Computed values

Formula; Case; Method; Remark; Cross section at the 1st of 2 maxima in the O K-edge NEXAFS spectrum [Mb]; Absolute height of the 2nd of 2 peaks in the oxygen K-edge absorption spectrum [Mb]
a-InGaZnO₄ (cooling rate 270 K/ps); O atom (neighbours Ga at 1.80 Å (which has 4 O), Ga at 1.85 Å (4 O), In at 2.24 Å (6 O)), defect-free, quenched sample 2, 1 eV broadening, energy scale calibrated to ZnO's measured peak; r2SCAN with a full core hole; "not checked against measurements; a learned potential made the glass"; 1.23; 0.63